At the r²SCAN+rVV10 level, a Mo atom (bonded to 6 C) of intact adsorbed Mo(CO)6 on Mo(110) surface with a 1/2 ML (2×1) oxygen overlayer in threefold sites (adsorbed at a surface density of 0.89 × 10¹⁴ per cm²) (remark: at best metastable, as a reacted form is lower) shows a Mo-C bond length (min) of 1.96 Å, a longest Mo-C bond distance of 2.31 Å and a height h above the top non-H atom of the adsorbate-free slab of 2.3 Å.
According to r²SCAN+rVV10, a Mo atom (bonded to 6 C, and to Ni of the surface) of intact adsorbed Mo(CO)6 on bare Pnma-NiSi(010) (shortest cell edge along b) (adsorbed at a surface density of 0.89 × 10¹⁴ per cm²) (remark: the thin slab distorts; the surface is metastable, as it has a lower form; at best metastable, as a reacted form is lower; a bond of the surface opens) has a Mo-C bond length (min) of 2.02 Å, a longest Mo-C bond distance of 2.28 Å, a bond length between adsorbate Mo and surface Ni of 2.80 Å and a height h above the top non-H atom of the adsorbate-free slab of 2.6 Å.
According to r²SCAN+rVV10, a Mo atom (in C5MoO5; bonded to 5 C, and to 3 Al of the surface) of the adsorbed product of the step Mo(CO)6 → Mo(CO)5* + CO* on clean Al(111) (adsorbed at a surface density of 0.91 × 10¹⁴ per cm²) (remark: the product may have lower forms) has a Mo-C bond length (min) of 1.99 Å, a longest Mo-C bond distance of 2.05 Å, a shortest Mo(adsorbate)–Al(surface) bond length of 3.02 Å, a max. Mo-Al bond length (adsorbate-substrate) of 3.05 Å and a height h above the top non-H atom of the adsorbate-free slab of 2.7 Å.
According to r²SCAN+rVV10, a Mo atom (bonded to 6 C) of intact adsorbed Mo(CO)6 on clean amorphous InGaZnO₄ (adsorbed at a surface density of 0.86 × 10¹⁴ per cm²) (remark: one small patch, and a learned potential made the glass) has a Mo-C bond length (min) of 2.01 Å, a longest Mo-C bond distance of 2.08 Å and a height h above the top non-H atom of the adsorbate-free slab of 1.6 Å.